compound	symmetry	case	theory	remark	result
zircon-type HfSiO4	-	La_Hf–H_i pair, charge 0, C1 symmetry, local vibrational mode: the highest of 4, mainly a stretch of O-H	DFT-r2SCAN	-	share of the mode's kinetic energy (on the defect's H) 0.94; share of the mode's kinetic energy (on an O 0.99 Å from the defect's H) 0.06; angle of the motion from the c axis (for the defect's H) 86 degrees
HfZrO4	Pc, #7	N_O–N_O pair, polar orthorhombic phase, Hf and Zr in alternate (001) planes, charge +3, at a 3-fold site of O and a 4-fold site of O, C1 symmetry, local vibrational mode: the only one, mainly a stretch of N-N	DFT-r2SCAN	-	share of the mode's kinetic energy (on one of the defect's two N) 0.52; share of the mode's kinetic energy (on the other of the defect's two N) 0.48
wurtzite AlN	P6_3mc, #186	B_Al–N_i pair, charge -1, Cs symmetry, local vibrational mode: the 2nd highest of 3	DFT-r2SCAN	-	share of the mode's kinetic energy (on an N 1.49 Å from the defect's N) 0.40; share of the mode's kinetic energy (on the defect's N) 0.26; share of the mode's kinetic energy (on the defect's B) 0.20; share of the mode's kinetic energy (on an N 1.65 Å from the defect's B) 0.03; angle of the motion from the c axis (for the defect's N) 12 degrees
hexagonal GaN	-	Si_Ga–F_i pair, charge 0, Cs symmetry, local vibrational mode: the 6th highest of 10 found about its light atoms, shared by the defect's F and Si, in a phonon gap	DFT-r2SCAN	further local modes may be missing	share of the mode's kinetic energy (on a Ga 2.02 Å from the defect's F) 0.03; share of the mode's kinetic energy (on a Ga 2.01 Å from the defect's F) 0.02; angle of the motion from the c axis (for the defect's F) 55 degrees
2H-MoS2	-	Nb_Mo–O_S pair, 2H polytype, at the measured lattice, charge -1, Cs symmetry, local vibrational mode: the highest of 4	DFT-r2SCAN	-	share of the mode's kinetic energy (on the defect's O) 0.83; share of the mode's kinetic energy (on a Mo 2.06 Å from the defect's O, the higher in share of 2 such) 0.04; share of the mode's kinetic energy (on a Mo 2.06 Å from the defect's O, the lower in share of 2 such) 0.03; share of the mode's kinetic energy (on a Nb 2.08 Å from the defect's O) 0.03; angle of the motion from the c axis (for the defect's O) 0 degrees
diamond-cubic Ge	Fd-3m, #227	Ga_Ge–Li_i pair, at the measured lattice, charge 0, C3v symmetry, local vibrational mode: the 2nd highest of 2, 2-fold degenerate	DFT-r2SCAN	-	share of the mode's kinetic energy (on the defect's Li) 0.79; share of the mode's kinetic energy (on a Ge 2.56 Å from the defect's Li, the highest in share of 3 such) 0.05; share of the mode's kinetic energy (on a Ge 2.56 Å from the defect's Li, the 2nd highest in share of 3 such) 0.05; share of the mode's kinetic energy (on a Ge 2.56 Å from the defect's Li, the 3rd highest in share of 3 such) 0.05
B1 MgO	-	B_Mg–Na_Mg pair, charge -1, Cs symmetry, local vibrational mode: the 2nd highest of 3	DFT-r2SCAN	-	share of the mode's kinetic energy (on the defect's B) 0.64; share of the mode's kinetic energy (on an O 1.53 Å from the defect's B, the higher in share of 2 such) 0.11; share of the mode's kinetic energy (on an O 1.53 Å from the defect's B, the lower in share of 2 such) 0.11; share of the mode's kinetic energy (on an O 1.60 Å from the defect's B) 0.02; angle of the motion from a ⟨110⟩ direction (for the defect's B) 6 degrees
cubic BAs	F-43m, #216	C_As–Va_B pair, charge 0, C3v symmetry, local vibrational mode: the 2nd highest of 5, mostly of atoms other than the defect's C, 2-fold degenerate, in a phonon gap	DFT-r2SCAN	another spin is lower in r2SCAN; less sure, as it changed much with one k-point	share of the mode's kinetic energy (on a nearby B, the 4th highest in share of 5 such) 0.06; share of the mode's kinetic energy (on a nearby B, the 5th highest in share of 5 such) 0.05
ZB InP	-	P_In–P_In pair, charge 0, C1 symmetry, local vibrational mode: the 3rd highest of 15 found about its light atoms	DFT-r2SCAN	further local modes may be missing	share of the mode's kinetic energy (on the defect's P with the longer distance to its nearest P) 0.45; share of the mode's kinetic energy (on a P 2.27 Å from the defect's P) 0.33; share of the mode's kinetic energy (on a P 2.29 Å from the defect's P) 0.09; share of the mode's kinetic energy (on a P 2.28 Å from the defect's P) 0.07; angle of the motion from a ⟨111⟩ direction (for the defect's P with the longer distance to its nearest P) 16 degrees
ferroelectric orthorhombic HfO2	-	Al_Hf–Si_Hf pair, charge -1, C1 symmetry, local vibrational mode: the highest of 3, mainly a stretch of O-Si	DFT-r2SCAN	-	share of the mode's kinetic energy (on an O 1.64 Å from the defect's Si) 0.43; share of the mode's kinetic energy (on the defect's Si) 0.35; share of the mode's kinetic energy (on an O 1.66 Å from the defect's Si) 0.13
rutile GeO2	P42/mnm	Si on Ge's site next to interstitial H, charge +1, Cs symmetry, local vibrational mode: the highest of 4, mainly a stretch of O-H	DFT-r2SCAN	-	share of the mode's kinetic energy (on the defect's H) 0.94; share of the mode's kinetic energy (on an O 0.99 Å from the defect's H) 0.06; angle of the motion from the c axis (for the defect's H) 90 degrees
monoclinic ZrO2	P21/c	Hf on Zr's site next to Si on Zr's site, charge 0, C1 symmetry, local vibrational mode: the 3rd highest of 3	DFT-r2SCAN	the structure may be metastable in r2SCAN; may lie within the host's longitudinal optical band	share of the mode's kinetic energy (on the defect's Si) 0.35; share of the mode's kinetic energy (on an O 1.66 Å from the defect's Si) 0.22; share of the mode's kinetic energy (on an O 1.67 Å from the defect's Si) 0.19; share of the mode's kinetic energy (on an O 1.71 Å from the defect's Si) 0.13